First-principles data

- wurtzite GaN (space group P63mc), Cr on Ga's site, neutral, 3 unpaired electrons, 1e20 defects/cm³, 300 K, relaxation-time approximation: HSE06 (partly with r2SCAN force constants) + T-matrix and Boltzmann transport (remark: the same calculation in r2SCAN missed its lab check; leaves out scattering by the defect's spin or reorientation; from a small supercell, whose images affect the defect strongly; the force constants are rough) frequency below which phonons carry 50% of the heat 3.2 THz, phonon mean free path (MFP) at which cumulative κ reaches 50% of the total 180 nm
- corundum-type Ga2O3, magnesium interstitial defect, charge +2, no free-carrier scattering, 1e20 defects/cm³, 300 K, relaxation-time approximation: r2SCAN + T-matrix and Boltzmann transport (remark: this method missed its lab check on dopants that give free carriers; the defect's scattering is probably a little low) frequency below which phonons carry 50% of the heat 2.3 THz, phonon mean free path (MFP) at which cumulative κ reaches 50% of the total 71 nm
- zinc-blende GaSb (space group F-43m), vacancy on Sb's site, charge +3, no free-carrier scattering, 1e20 defects/cm³, 300 K, relaxation-time approximation: PBEsol (partly with r2SCAN force constants) + T-matrix and Boltzmann transport (remark: the same calculation in r2SCAN missed its lab check on dopants that give free carriers; the defect's scattering is probably a little low; the host's gap nearly or wholly closes in this functional; a lower structure may have been missed; this charge state may not be the stable one) frequency below which phonons carry 50% of the heat 0.75 THz, phonon mean free path (MFP) at which cumulative κ reaches 50% of the total 170 nm
- wurtzite InN, iron interstitial defect, charge +2, 4 unpaired electrons, no free-carrier scattering, 1e20 defects/cm³, 300 K, relaxation-time approximation: PBEsol (partly with r2SCAN force constants) + T-matrix and Boltzmann transport (remark: the same calculation in r2SCAN missed its lab check on dopants that give free carriers; the defect's scattering is probably a little low; leaves out scattering by the defect's spin or reorientation; the host's gap nearly or wholly closes in this functional) frequency below which phonons carry 50% of the heat 1.4 THz, phonon mean free path (MFP) at which cumulative κ reaches 50% of the total 530 nm
- zinc-blende InAs, chromium replacing indium, charge +1, 2 unpaired electrons, no free-carrier scattering, 1e20 defects/cm³, 300 K, relaxation-time approximation: PBEsol (partly with r2SCAN force constants) + T-matrix and Boltzmann transport (remark: the same calculation in r2SCAN missed its lab check on dopants that give free carriers; the defect's scattering is probably a little low; leaves out scattering by the defect's spin or reorientation; the host's gap nearly or wholly closes in this functional; sensitive to a small gap between the defect's levels) frequency below which phonons carry 50% of the heat 0.92 THz, phonon mean free path (MFP) at which cumulative κ reaches 50% of the total 340 nm
- monoclinic HfO2, fluorine interstitial defect, charge -1, no free-carrier scattering, 1e20 defects/cm³, 300 K, relaxation-time approximation: r2SCAN + T-matrix and Boltzmann transport (remark: this method missed its lab check on dopants that give free carriers; the defect's scattering is probably a little low; the host's anharmonic force constants fit less well than usual) frequency below which phonons carry 50% of the heat 2.2 THz, phonon mean free path (MFP) at which cumulative κ reaches 50% of the total 32 nm
- beta-Si3N4 (space group P63/m), Sr on Si's site, charge -2, Sr relaxed off the site, like an interstitial beside a vacancy, no free-carrier scattering, 1e20 defects/cm³, 300 K, relaxation-time approximation: HSE06 (partly with r2SCAN force constants) + T-matrix and Boltzmann transport (remark: the same calculation in r2SCAN missed its lab check on dopants that give free carriers; the defect's scattering is probably a little low; this method makes the pure crystal's conductivity far too high) frequency below which phonons carry 50% of the heat 3.2 THz, phonon mean free path (MFP) at which cumulative κ reaches 50% of the total 120 nm
- 4H-SiC (space group P63mc), Rh on C's site, 4H polytype, quasi-cubic (k) C site, charge -1, Rh relaxed off the site, no free-carrier scattering, 1e20 defects/cm³, 300 K, relaxation-time approximation: r2SCAN + T-matrix and Boltzmann transport (remark: this method missed its lab check on dopants that give free carriers; the defect's scattering is probably a little low) frequency below which phonons carry 50% of the heat 2.4 THz, phonon mean free path (MFP) at which cumulative κ reaches 50% of the total 1300 nm
- bixbyite In2O3 (space group Ia-3), manganese replacing indium, C2-symmetric In site, charge +1, 3 unpaired electrons, no free-carrier scattering, 1e20 defects/cm³, 300 K, relaxation-time approximation: PBEsol (partly with r2SCAN force constants) + T-matrix and Boltzmann transport (remark: the same calculation in r2SCAN missed its lab check on dopants that give free carriers; the defect's scattering is probably a little low; leaves out scattering by the defect's spin or reorientation) frequency below which phonons carry 50% of the heat 1.4 THz, phonon mean free path (MFP) at which cumulative κ reaches 50% of the total 130 nm
- zinc-blende AlP, iron replacing aluminum, neutral, 5 unpaired electrons, 1e20 defects/cm³, 300 K, relaxation-time approximation: PBEsol (partly with r2SCAN force constants) + T-matrix and Boltzmann transport (remark: the same calculation in r2SCAN missed its lab check; leaves out scattering by the defect's spin or reorientation) frequency below which phonons carry 50% of the heat 2.2 THz, phonon mean free path (MFP) at which cumulative κ reaches 50% of the total 300 nm
- zinc-blende InP, sodium interstitial defect, charge +1, no free-carrier scattering, 1e20 defects/cm³, 300 K, relaxation-time approximation: r2SCAN + T-matrix and Boltzmann transport (remark: this method missed its lab check on dopants that give free carriers; the defect's scattering is probably a little low) frequency below which phonons carry 50% of the heat 1.3 THz, phonon mean free path (MFP) at which cumulative κ reaches 50% of the total 640 nm
- ZnInGaO4 (zinc indium gallium oxide) (space group R3m), antimony replacing zinc, ordered model, charge +2, 1 unpaired electron, no free-carrier scattering, 1e20 defects/cm³, 300 K, relaxation-time approximation: PBEsol (partly with r2SCAN force constants) + T-matrix and Boltzmann transport (remark: the same calculation in r2SCAN missed its lab check on dopants that give free carriers; the defect's scattering is probably a little low; leaves out scattering by the defect's spin or reorientation; the real, disordered material conducts heat much less well) frequency below which phonons carry 50% of the heat 1.3 THz, phonon mean free path (MFP) at which cumulative κ reaches 50% of the total 200 nm
- zincite (ZnO), copper replacing zinc, charge +1, 2 unpaired electrons, no free-carrier scattering, 1e20 defects/cm³, 300 K, relaxation-time approximation: HSE06 (partly with r2SCAN force constants) + T-matrix and Boltzmann transport (remark: the same calculation in r2SCAN missed its lab check on dopants that give free carriers; the defect's scattering is probably a little low; leaves out scattering by the defect's spin or reorientation; the change in the bonds probably reaches beyond the atoms calculated; from a small supercell, whose images affect the defect strongly) frequency below which phonons carry 50% of the heat 2.1 THz, phonon mean free path (MFP) at which cumulative κ reaches 50% of the total 98 nm
- ZnTe (space group F-43m), F on Te's site, charge +1, F relaxed off the site, no free-carrier scattering, 1e20 defects/cm³, 300 K, relaxation-time approximation: PBEsol (partly with r2SCAN force constants) + T-matrix and Boltzmann transport (remark: the same calculation in r2SCAN missed its lab check on dopants that give free carriers; the defect's scattering is probably a little low) frequency below which phonons carry 50% of the heat 0.79 THz, phonon mean free path (MFP) at which cumulative κ reaches 50% of the total 170 nm